Simulation summary

KCrBr3 in P-1 by r2SCAN+rVV10 → calculated min. direct gap 1.25 eV
Rb3TmF6 in Fm-3m by HSE06 (remark: 4f levels left out) → calculated min. direct gap 7.97 eV
MgMnCl4 in P21212 by r2SCAN+U → calculated min. direct gap 4.66 eV
rubidium sulfide Rb2S in P-62m, no. 189 by HSE06 → calculated min. direct gap 2.85 eV
LiFeSi2O6 in P2_1, no. 4 by r2SCAN+U → calculated min. direct gap 2.56 eV
lithium manganese vanadium fluoride Li2Mn3V2F12 in P312, no. 149 by PBE → calculated min. direct gap 0.47 eV
Na2C2O4 in P21/c by HSE06 → calculated min. direct gap 5.19 eV
Na2InSbS4 in R-3m by r2SCAN → calculated min. direct gap 1.82 eV
titanium tin selenide Ti5Sn2Se12 in C2/m, no. 12 by HSE06 → calculated min. direct gap 0.44 eV
strontium cadmium tantalum oxide Sr3CdTa8O24 in P2, no. 3 by HSE06 → calculated min. direct gap 6.04 eV, calculated band gap with SOC 5.93 eV, density 7.67 g cm⁻³, decomposition energy (negative if stable) 35 meV per atom
CaSc3SbTe4 in P2_1/m, no. 11 by HSE06 → calculated min. direct gap 0.49 eV
Ca2Sn in Pnma by HSE06 → calculated min. direct gap 0.39 eV [observed: band gap = 0.9 eV (298 K, from conductivity slope or optical absorption edge, not stated which)]
Rb2SiF6 in P-3m1, no. 164 by HSE06 → calculated min. direct gap 9.69 eV
lithium holmium sulfide LiHoS2 in R-3m, no. 166 by HSE06 (remark: 4f levels left out) → calculated min. direct gap 3.95 eV
LiMn3Cr2O8 in P1 by r2SCAN+U → calculated min. direct gap 0.97 eV
cesium arsenide Cs3As in P6_3cm, no. 185 by r2SCAN+rVV10 → calculated min. direct gap 0.41 eV